DFT results

According to r2SCAN ΔSCF on r2SCAN+rVV10 geometries, a surface Hf atom (bonded to 5 O and H, and to 2 C of the adsorbate; 0.8 Å below the adsorbate-free surface's top heavy atom) beside intact adsorbed ZnEt2 on clean m-HfO2(001) (coverage 0.95 per nm²) (remark: its lab check passed, but had no case like this; the surface is metastable, as it has a lower form; its calibration, in a metal, may not carry over; less sure for a transition metal in a compound) has a Hf 4f7/2 core-level binding energy (CLBE, from the surface's pre-adsorption vacuum level, aligned to one measured peak) of 22.22 eV.